- CdTe (F-43m), Cu_i at the Te-core interstitial-type Frank partial, b = 1/3⟨111⟩, line direction ⟨110⟩, stacking fault on (111), lowest-energy core structure found, one defect per 18.5 Å of dislocation line: HSE06 on r2SCAN geometries (remark: the same calculation in r2SCAN missed its lab check in Si; the clean core has a lower form, which was corrected for; the core shifts or is rebuilt, so it depends on the defects' spacing; includes the potential of a charged line, which depends on the cell) dislocation binding energy for a Fermi level 0.33 eV above the valence band maximum, positive if attractive 1.08 eV, dislocation binding energy for a Fermi level 1.44 eV above the valence band maximum, positive if attractive 1.92 eV
- AlAs (F-43m), oxygen on the arsenic sublattice at the As-core 90° Shockley partial dislocation, Burgers vector 1/6⟨112⟩, line along ⟨110⟩, glide plane (111), core structure: glide set, with the double-period reconstruction, one defect per 16.1 Å of line: DFT-r2SCAN (remark: this method missed its lab check in Si; includes the potential of a charged line, which depends on the cell) defect–dislocation binding energy at midgap E$_{F}$, q = -1 at the core and q = +1 in the bulk, positive for attraction 2.68 eV, defect–dislocation interaction energy at defect charge q = -1, with attraction counted as positive 3.30 eV